Computed values

At the LAK on r2SCAN geometries level, an O atom (bonded to 3 Ga and 1 Zn; 2.63 Å from the defect) at interstitial H (charge -1; as a hydroxyl; nearest metals Ga at 2.4 Å, Ga at 2.7 Å, Ga at 2.7 Å, In at 2.7 Å and In at 2.8 Å) in amorphous In-Ga-Zn oxide (In:Ga:Zn = 1:3:2) (remark: such values missed their lab check; a learned potential made the glass; metals trap two of the electrons, and in HSE06 such forms are almost never as stable as charge +1) shows a ¹⁷O quadrupolar coupling constant C_Q of -2.59 MHz.
According to LAK on r2SCAN geometries, an O atom (bonded to 3 Ga at 1.85 to 1.93 Å) in a-In-Ga-O (cation ratio In:Ga = 1:2) (defect-free, quenched sample 5) (remark: such values missed their lab check; a learned potential made the glass) has a ¹⁷O quadrupolar coupling constant C_Q of 3.93 MHz.